Formula	Space group	Case	Method	Remark	Result
SiBr3N(CH3)2 adsorbed on Si-terminated Mo5Si3(110)	-	-	rev-vdW-DF2	-	length of the C–N bond in the adsorbed state 1.47 Å; length of the N–Si bond in the adsorbed state 1.72 Å; longest silicon-bromine bond length in the adsorbate 2.24 Å
reaction Ru(tmm)(CO)3* + O* → Ru(CO)3* + CH2C(CH2)CH2O* on Ru(0001)	-	tmm: trimethylenemethane	harmonic transition-state theory on r²SCAN+rVV10//rev-vdW-DF2	the same calculation in rev-vdW-DF2 missed its lab check on barriers; DFT didn't follow the whole path	200 °C forward rate constant per site at unit coverages, log10(k/s⁻¹) -7.6; 300 °C forward rate constant per site at unit coverages, log10(k/s⁻¹) -4.0; 400 °C forward rate constant per site at unit coverages, log10(k/s⁻¹) -1.4; log10 of the backward rate constant in site⁻¹ s⁻¹ at 300 °C and unit coverages -2.7
reaction H2* → 2 H* on Ni-terminated δ-Ni2Si(100) (axes b < a < c)	-	-	r²SCAN+rVV10//rev-vdW-DF2	the same calculation in rev-vdW-DF2 missed its lab check	forward activation barrier from the adsorbed reactant 0.41 eV; energy of the activated complex relative to the reactant in the gas phase -0.32 eV
CH2C adsorbate on the aluminum-terminated (001) face of θ-CuAl2	-	-	r²SCAN+rVV10//rev-vdW-DF2	the same calculation in rev-vdW-DF2 missed its lab check	E_form using CH4 gas and H2 gas as references 2.50 eV
a free-standing (100) film of 8 cation layers cut from polar orthorhombic (Pca21) HfO2	-	polar axis c, with 2 H2O taken up on each face per 25 Å² cell	PBEsol on r²SCAN+rVV10 geometries	not checked against measurements; sensitive to the arrangement of H	magnitude of the vacuum potential step across the slab 0.00 eV
wurtzite GaN	-	P–Ga complex (P_N–Ga_i), charge +3, atom: Ga with 3 N at 1.96 to 1.98 Å, 1 P at 2.42 Å and 6 Ga at 2.43 to 2.62 Å, part of the defect	HSE06 ΔSCF on r²SCAN geometries	such values missed their lab check, which had only other elements	Ga 2p core-level shift (CLS) referenced to the ideal bulk crystal 2.76 eV
reaction Ir(Cp)* → Ir* + (Cp)* on Si-terminated IrSi(011) (axes b < a < c)	-	-	RPBE//rev-vdW-DF2	a much lower path may exist; DFT didn't follow the whole path	forward activation barrier from the adsorbed reactant 2.22 eV
the gas-phase dissociative ionization e⁻ + ZnBrI → ZnBr⁺ + I + 2 e⁻	-	-	B2GP-PLYP-D3(BJ)//ωB97X-D3(BJ)	not checked against measurements	thermochemical threshold Eth(0 K) 11.86 eV
B3 Cr5	I4/mcm, #140	r2SCAN structure	HSE	-	⟨vF⟩ 4.07 ×10⁵ m/s
Mg atom dissolved interstitially in amorphous MgAl2O4	-	Fermi level at mid-gap	r²SCAN	not checked against measurements; a learned potential made the glass	q of the most stable charge state 2 e
CH3C adsorbed on Si-terminated TaSi2(10-12)	-	-	optB88-vdW//rev-vdW-DF2	the same calculation in rev-vdW-DF2 missed its lab check	E_form using CH4 gas and H2 gas as references 1.29 eV
silicon (100) surface in the 2×1 reconstruction with one hydrogen atom bonded to each dimer atom	-	surface Si atom (bonded to H and 2 Si, and to C of the adsorbate; 0.1 Å above the adsorbate-free surface's top heavy atom) beside reacted hexafluorobutadiene (split into C4F5 (on Si) and F (on Si)), coverage 0.85 per nm²	HSE06 ΔSCF on r²SCAN+rVV10 geometries	its lab check passed, but had no case like this; other products may be lower	Si 2p3/2 XPS peak position on a binding-energy scale zeroed at the adsorbate-free surface's vacuum level and calibrated with one measured line 104.56 eV; Si 2p3/2 relative binding energy (substrate line set to zero) 0.65 eV